compound & system & method & remark & isotropic HFCC (91Zr) of the atom with the largest spin population, charge state +5 [MHz] \\
\hline
oxygen-vacancy–sulfur complex near the interface of o-Hf0.5Zr0.5O2(100) grown on a-SiO2 & located 0.7 Å inside the orthorhombic Hf0.5Zr0.5O2 layer from interface 1 & DFT-HSE06 & one site in one model; the defect moves or rebonds away from this site; this method missed its lab check & -130.2 \\